Computed values

Crystal; System; Functional; Remark; Energy of the conduction valley at L relative to the band edge (undoped host) [eV]; Change on doping in the energy of the conduction valley at L relative to the band edge [eV]; Energy of the conduction valley at Γ relative to the band edge (undoped host) [eV]; Change on doping in the energy of the conduction valley at Γ relative to the band edge [eV]
GaP (F-43m) with Mg on 6.25% of the Ga sites (1.5×10²¹ cm⁻³); periodic array of neutral dopants, at the undoped r2SCAN lattice, no spin-orbit coupling; HSE06 on r²SCAN geometries; not checked against measurements; 0.238; -0.010; 0.505; 0.043